Computed values

Task: estimate the PBEsol result for the Ba-Pb compound BaPb$_3$ (R$\bar{3}$m) (+0.8% biaxial strain in the (0001) plane).
Answer: mean density of states in a window of roughly ±0.4 eV centred on E$_F$ 0.495 states/eV per atom, strain energy 0.779 meV/atom and ⟨σ$_∥$⟩ (tension positive) 0.521 GPa

Task: estimate the PBEsol result for the Ti-Co-Au compound Ti$_2$CoAu (P4/mmm) (remark: doubtful: it relaxed to a cell whose proportions differ from the given one's by over 8%).
Answer: V/N 14.5 Å³/atom